Computed values

At the DFT (PBEsol) level, the (0001) facet of CdIn3 (P6_3/mmc, #194) (13.5 Å film) (remark: doubtful) shows a DOS at E_F of 0.421 states/eV per atom.